PBE+D3(BJ) gives a two-dimensional structure of W2SSe3 (P2/m) (number of layers: 2) an ionization potential (IP) of 5.23 eV. DFT (LDA) gives substitutional gallium on the germanium site (site 1 of 8) in Ge4Si (Cm) (site fraction 1/24) (remark: doubtful) a substitution energy E_sub of 0.22 eV. DFT-r2SCAN gives a (100) surface slab of Y2AlSnGe2 (thickness ≈ 10 Å, indices referred to the ordered cell) an electronic density of states near the Fermi level (within about 0.2 eV) of 0.415 states/eV per atom. DFT-r2SCAN predicts that the (010) surface of Sn2Si2Ge3C (Cm) (7.8 Å film) has an electronic density of states near the Fermi level (within about 0.2 eV) of 0.298 states/eV per atom. DFT-PBE gives a neutral In-on-Al antisite (site 2 of 2) in InAl3Sb4 (Pmm2) (32-atom cell) a mean radial displacement of the defect's first coordination shell (positive outward) of 0.127 angstrom and a greatest distance moved by any host atom of 0.128 angstrom. DFT-r2SCAN gives the (110) surface of Si2N2O (Cmc21) (9.4 Å film) a surface energy per unit area of 2.05 J/m². In experiments on undoped Si3N4 (amorphous), the band gap is 5.0 eV (approximate value). GFN1-xTB (tight binding) gives a neutral interstitial hydrogen atom in willemite-II silicon nitride (I-43d) (periodic cell with 28 atoms) a computed widest DOS gap near the Fermi level EF of 4.196 eV and a computed energy gap between occupied and unoccupied states of 0.000 eV. mBJ gives Ga substituting for Sn (site 1 of 2) in SnGeSiN4 (Pm) (1 in 4) a total spin moment ms of the cell of 1 μB and a maximum spin magnetic moment on a single atom of 0.258 μB. DFT (LDA) gives a (110) slab of bcc niobium (9.4 Å thick film) an electronic density of states near the Fermi level (within about 0.2 eV) of 1.343 states/eV per atom. rev-vdW-DF2 predicts that a sheet of Ge2Sb2S5 (P-3m1) (2 layers) has an average nearest-neighbor distance of 2.689 angstrom, a geometric thickness (center to center of the outermost atoms) of 28.25 angstrom and an average interlayer spacing of 15.47 angstrom. r²SCAN+rVV10 gives substitutional platinum on the rhodium site (12-fold site) in Rh3Si2 (P-3m1) (site fraction 1/18) an electronic density of states near the Fermi level (within about 0.4 eV) of 0.211 states/eV per atom. DFT-PBEsol predicts that a neutral selenium-on-palladium antisite defect in cubic palladium diselenide (24-atom simulation cell, Se-rich chemical potentials) (remark: doubtful: it includes the strain energy of another functional's geometry) has an energy of formation of 0.76 eV. DFT-PBEsol gives a (100) surface slab of titanium dioxide (approximately 12 Å thick) an electron affinity of 4.36 eV. DFT-r2SCAN gives a (001) slab of SrAg2Hg (Cmcm) (15.1 Å thick film) (remark: doubtful: it includes the strain energy of another functional's geometry) a surface energy per unit area of 0.75 J/m². DFT-PBEsol predicts that substitutional bismuth on the titanium site in Pb2NbTiO6 (P4/mmm) (site fraction 1/4) (remark: doubtful: it includes the strain energy of another functional's geometry) has a substitution energy E_sub of 7.90 eV. RPBE predicts that HgZnTe2 (R3m) has a volume per atom of 35.0 Å³ per atom.